Simulation summary

With r2SCAN, we obtain for Al2 Co3 Ga1 In1 (C2/m, no. 12) (-1.5% (001) biaxial strain) a net magnetization of 0.2 Bohr magnetons per atom. Calculations on double perovskite Ba2MnWO6 (Fm-3m) with PBEsol (remark: not the ground state) yield a net magnetization of 0.5 Bohr magnetons per atom. With r2SCAN+SOC, we obtain for Ta2MnPt9 (P4/mmm) a net magnetization of 0.4 Bohr magnetons per atom. With rev-vdW-DF2, we obtain for Cl6 Ni1 Ti1 (P3̄1m, no. 162) a net magnetization of 0.2 Bohr magnetons per atom. Calculations on Co1 Cu2 Ga1 Se4 (Fmm2, no. 42) (moments aligned ↑↑↓) with PBEsol yield a net magnetization of 0.1 Bohr magnetons per atom. Calculations on BaMnNiAs2 (I-4m2) (spins parallel) with PBEsol yield a net magnetization of 0.6 Bohr magnetons per atom. Calculations on Co7 Pd1 (P6̄m2, no. 187) (+1% (101̄0) biaxial strain) with r2SCAN yield a net magnetization of 1.6 Bohr magnetons per atom. Calculations on Cr2 Se2 Te2 Ti1 (Cm, no. 8) with SOGGA11 yield a net magnetization of 0.9 Bohr magnetons per atom. Calculations on CoGa2SSe3 (P1) with TASK (remark: not the ground state) yield a net magnetization of 0.4 Bohr magnetons per atom. With r2SCAN, we obtain for BaRhSO6 (P312) a net magnetization of 0.1 Bohr magnetons per atom. With r2SCAN, we obtain for half-Heusler NiMnSb (F-43m) (+0.75% biaxial strain in the (001) plane) a net magnetization of 1.3 Bohr magnetons per atom. Experiment gives unstrained NiMnSb (C1b, F-43m) a saturation moment per atom of 1.3 μB. Calculations on Fe3 Mn4 Pd1 (Fmmm, no. 69) with r2SCAN yield a net magnetization of 2.6 Bohr magnetons per atom. With rVV10, we obtain for Ge1 Mn2 Rh3 (P3̄m1, no. 164) a net magnetization of 1.5 Bohr magnetons per atom. Calculations on CrTe (I-4m2) with optB86b-vdW (remark: not the ground state) yield a net magnetization of 0.0 Bohr magnetons per atom. Measurements on CrTe (hexagonal pyrrhotite structure, P63/mmc) find a saturation moment per atom of 1.2 μB (0 K). Calculations on Cu1 Ir1 Ni1 (Imma, no. 74) (at 4.5 gigapascals) with PBEsol yield a net magnetization of 0.2 Bohr magnetons per atom. Calculations on Cu1 Ge2 Mn1 Sr1 (F222, no. 22) (ordered I4̄m2 structure) with r2SCAN yield a net magnetization of 0.8 Bohr magnetons per atom.